Calculations on Sc6Co3As2P (C2) with BLYP (remark: doubtful: it includes the strain energy of another functional's geometry) yield a ΔH_mix relative to Sc₂CoAs (Amm2) and Sc₂CoP (Amm2) of 2.974 meV per atom.